First-principles data

formula & case & method & remark & log10 of the net rate per site in s⁻¹, ignoring competing reactions (250 °C) & log10 of the net rate per site in s⁻¹, ignoring competing reactions (400 °C) & log10 of the net rate per site in s⁻¹, ignoring competing reactions (550 °C) \\
\hline
amorphous SiO$_{2}$ surface bearing 4.1 OH groups per nm² & reaction O-H* + MoO2Cl2 → O-MoO2Cl* + HCl at a full inhibitor layer of trimethoxy(propyl)silane (bound by Si(nPr)(OMe)3 + H* → SiC5H13O2* + CH4O; 2.8 per nm²), less one molecule per cell,, 10 Pa gas pressure, 1.45 nm² cell & transition-state theory on rev-vdW-DF2//r2SCAN+rVV10 & not checked against measurements; one patch of a glass that a learned potential made; the slab has a lower form; with estimated vibrations & -2.3 & -1.9 & -1.6 \\